a-InGaZnO4 (6.9 OH/nm²), band of the N-H stretch of hydrogen-bonded NH bonded to C and Si (one mode per cell) at the reacting site before the step O-H* + O-SiH2(NHtBu)* → (O)2SiH2* + tBuNH2 (earlier: SiH2(NHtBu)2 binds at O-H and loses NHtBu as tBuNH2), simulation cell of 1.2 nm²
functional: rev-vdW-DF2
remark: not checked against measurements; one small patch, and a learned potential made the glass
absolute IR intensity A per cell (E-field perpendicular to the surface): 60 km/mol

(101) surface of α-cristobalite SiO2 with 4.9 Q³ silanols/nm², band of the bend of OH bonded to Si (mixed with the Si-O stretch of OH bonded to Si; the 3rd highest in wavenumber of 4 such; one mode per cell) at the reacting site after the step O-H* + Si(nPr)(OMe)3 → O-Si(nPr)(OMe)2* + MeOH, simulation cell of 1.6 nm²
functional: PBEsol
remark: not checked against measurements; the product may have lower forms; rough, from few k-points
in-plane IR intensity per cell (x + y): 4.2 km/mol

Si(001)-2×1 surface without adsorbates, band of the scissor of GeH2 bonded to two Ge (mixed with the scissor of GeH2 bonded to Ge; one mode per cell) at the reacting site after the step Ge2H6(g) → Ge2H5* + H* (at the two atoms of one dimer (bare Si and bare Ge)), simulation cell of 2.4 nm²
functional: rev-vdW-DF2
remark: not checked against measurements; the product may have lower forms
absolute IR intensity A per cell (E-field perpendicular to the surface): 42 km/mol